Computed values

We ran r2SCAN on the (103) surface of V2Pd3 in I4/mmm (ending in half a plane of Pd over V, Pd and Pd) and found that its on-site magnetic moment μ of the outermost V atoms is 2.17 Bohr magnetons.

When the (103) surface of Sr2Ca2P2O in I4/mmm (ending in half a plane of Sr2Ca over P, from the bulk band edges) is calculated with HSE06, the E_vac − E_CBM is 0.3 eV.

When the (101) surface of BaAgSeF in P4/nmm (ending in Ba over AgF, from the bulk band edges) is calculated with HSE06, the E_vac − E_CBM is 1.1 eV.

When a random alloy of Y1.958Sb0.042O3 in Ia-3 is calculated with r2SCAN (remark: The cell didn't keep the structure that is given, since the atoms of one kind of site moved 0.13 Å together, so its values are those of a distorted form), the V/N is 15 Å^3/atom.

When the (100) surface of Rb2MoS4 in Pnma (ending in S over Rb, from the bulk band edges) is calculated with HSE06, the E_vac − E_CBM is 3.3 eV.

When the V_O defect in C-type Y2O3 is calculated with HSE06, the magnetic moment (q = +2) is 0 Bohr magnetons, the magnetic moment (q = +1) is 1 Bohr magnetons, the magnetic moment (q = 0) is 0 Bohr magnetons and the magnetic moment (q = -1) is 1 Bohr magnetons.

We ran r2SCAN on the La_Hf-V_O associate in baddeleyite-type HfO2 and found that its lowest obtained energy ΔE_min at 4.87 Å defect spacing and charge +1, measured from the closest-pair configuration is 1.12 eV and its lowest obtained energy ΔE_min at 4.98 Å defect spacing and charge +1, measured from the closest-pair configuration is 1.06 eV.

When C15 NbCo2(110) in Fd-3m (terminated by half a layer of Co over NbCo) is calculated with r2SCAN, the mean E_surf is 2.79 J/m² and the average tensile surface stress (τ11 + τ22)/2 is 1.8 N/m.